Simulation summary

Cu2B2Se3S (#5) / r²SCAN / ΔH_f: -0.24 eV atom⁻¹
Ca2GaN (#63) / r²SCAN / shear modulus of elasticity: 34 GPa / Young's modulus E: 83 GPa
SrCu6As4 (#187) / r²SCAN / calculated density: 7.24 g/cm^3 / decomposition energy ΔE_d (compound minus competing phases): 123 meV atom⁻¹ / cohesive energy: 3.49 eV atom⁻¹ / D(E_F): 0.43 per eV per atom
TlFeF6 (R-3), (11-20) surface / r²SCAN+U / surface energy σ: 0.63 J m⁻²
ScCuSi (P-62m) / r²SCAN / theoretical energy band gap: 0.00 eV
Zn5In2Te8 (P2) / G0W0@r²SCAN (with r²SCAN's spin-orbit coupling added) / theoretical lowest direct G₀W₀ quasiparticle gap including SOC: 1.75 eV / theoretical ΔE_g (direct minus fundamental, SOC-corrected G0W0): 0.00 eV
Ca2FeH6 (calcium iron hydride) (#225) / r²SCAN / K_0: 64 GPa
LaCu (#63), spin polarisation off / r²SCAN / ΔH_f: -0.15 eV atom⁻¹
K2PtTe2 (#71) / HSE06+D3 / theoretical energy band gap: 1.44 eV
IrOs3Te8 (R-3) / r²SCAN+rVV10 / magnetic moment per atom: 0.00 μ_B/atom
AuCd-type MoPt / r²SCAN / shear modulus of elasticity: 149 GPa / Young's modulus E: 383 GPa
Sr3SiS4 (#47) / r²SCAN / ΔH_f: -1.71 eV atom⁻¹